crystal & system & theory & remark & energy of reactive adsorption from the gas phase, negative for exothermic adsorption [eV] \\
\hline
HCl(ads) on bare α-phase Al₂O₃(0001) & coverage 0.73 per nm², reacted: split into Cl (on Al) and H (on O), 1 Cl-H bond opened & r²SCAN+rVV10 & not checked against measurements & -2.25 \\
O3 adsorbed on β-Si3N4(0001) with 6.0 NH2 and 6.0 NH per nm² & coverage 0.67 per nm², reacted: split into O2 (on Si) and NOH2 (with NH2 from the surface, unbound), 1 O-O bond opened & HSE06-D3//r²SCAN+rVV10 & not checked against measurements; other products may be lower & -1.32 \\